Simulation summary

HSE gives the (110) surface of ScTiO (P4/nmm) (4.4 Å film) a work function φ of 3.2 eV.